First-principles data

| formula | symmetry | method | maximum local spin moment [Bohr magnetons] |
|---|---|---|---|
| Co2Pd5Zn2Ga intermetallic | C2/m | PBE | 1.740 |
| europium manganese sulfide EuMnS2 | Pnma | PBE+U | 6.710 |